Simulation summary

Task: estimate the DFT-PBEsol result for In3AlN3Sb in Pmm2.
Answer: calculated energy band gap 0.00 eV

Task: estimate the DFT-r2SCAN result for In5GaAsPSb4 in Cm.
Answer: minimum first-shell distance around Sb 2.656 angstrom and distance from antimony to the furthest atom in its first coordination sphere 2.859 angstrom

Task: estimate the WC result for GaAl4As5 in I-4m2 (remark: doubtful).
Answer: conduction-band effective mass 0.31 m_e

Q: What does DFT-PBEsol give for beta-dialuminium titanium pentaoxide (uniaxial [001] strain of -2%)?
A: The minimum optical phonon frequency ω_min at the Γ point (imaginary modes negative) is 175.2 cm-1, the average high-frequency dielectric constant is 4.152 and the mean long-wavelength refractive index is 2.038.
As measured, unstrained Al2TiO5 (Cmcm) has a refractive index of 2.025 (at 589 nm, least principal value).

Q: What does DFT-r2SCAN give for SnSi3 in P3m1 (uniaxial [0001] strain of -3%)?
A: The minimum optical phonon frequency ω_min at the Γ point (imaginary modes negative) is 61.43 cm-1, the lattice thermal conductivity (κxx + κyy + κzz)/3 at 300 K is 55.62 W m-1 K-1, the phonon thermal conductivity perpendicular to the c-axis at 300 K is 66.30 W m-1 K-1, the c-axis component of the lattice thermal conductivity tensor at 300 K is 34.27 W m-1 K-1 and the average lattice thermal conductivity of the isotopically pure crystal at 300 K is 63.73 W m-1 K-1.

Task: estimate the DFT-HSE06 result for AlB2N3 in P-4m2 ((001) biaxial strain, ε = +1%).
Answer: volume per atom 7.3 Å^3/atom

Q: What does PET-OMAD-S (machine-learned potential) give for zinc blende magnesium selenide in F-43m ((110) biaxial strain, ε = +3%)?
A: The volume per atom is 27.0 Å^3/atom.

Task: estimate the DFT (LDA) result for RbCdTlCl6 in P312 (remark: doubtful: it relaxed to a cell whose proportions differ from the given one's by over 8%).
Answer: Debye characteristic temperature from elastic data 133.7 K